Simulation summary

DFT-r2SCAN predicts that Y2Al2Sn (space group Cmmm) has an electric field gradient Vzz at Sn of -17.3 ×10²¹ V/m² and an EFG asymmetry parameter η at the Sn site of 0.17.
r2SCAN+rVV10 predicts that Rb3ScCl6 (space group #225) has an electric field gradient Vzz at Sc of 0.00 ×10²¹ V/m², an electric field gradient Vzz at Cl of 3.53 ×10²¹ V/m², an EFG asymmetry parameter η at the Cl site of 0.00, a Cl quadrupolar coupling constant CQ (absolute value) of 6.98 MHz and a highest-frequency Cl NQR line of 3.49 MHz.
r2SCAN+U gives BaTm2CuO5 (space group Pnma) an electric field gradient Vzz at Ba of 11.4 ×10²¹ V/m², an EFG asymmetry parameter η at the Ba site of 0.15, a Ba quadrupolar coupling constant CQ (absolute value) of 64.8 MHz, a highest-frequency Ba NQR line of 32.5 MHz, an electric field gradient Vzz at Cu of -13.4 ×10²¹ V/m² and an EFG asymmetry parameter η at the Cu site of 0.02.
DFT-r2SCAN gives MgCdP2O7 (space group #5) an electric field gradient Vzz at Mg of 0.44 ×10²¹ V/m², an EFG asymmetry parameter η at the Mg site of 0.45, a Mg quadrupolar coupling constant CQ (absolute value) of 2.12 MHz, a highest-frequency Mg NQR line of 0.613 MHz, an electric field gradient Vzz at Cd of 14.8 ×10²¹ V/m² and an EFG asymmetry parameter η at the Cd site of 0.23.